First-principles data

r²SCAN gives DyRhBi [P-62m, #189] a volume of 22.1 Å³/atom. r²SCAN gives Li6NiZn2Si3 [Cc] a width of the clear window above the lowest plasmon of 0.00 eV, a width of the hyperbolic range of photon energy of 0.00 eV, a chroma C* of 23, a lightness L* of 60, a redness a* of -7 and a yellowness b* of -22. r²SCAN predicts that GaCl [Cmcm, #63] has a magnetic moment of 0.00 μB/atom. r²SCAN gives CaBe2P2 [P-3m1, #164] a density-of-states mass of the electrons of 2.70 mₑ, an electron mass in the lightest direction of 0.31 mₑ, an electron mass in the heaviest direction of 6.45 mₑ, an electrons' distance to the next band at their edge of 2.58 eV, a density-of-states mass of the holes of 0.67 mₑ and a hole mass in the lightest direction of 0.29 mₑ.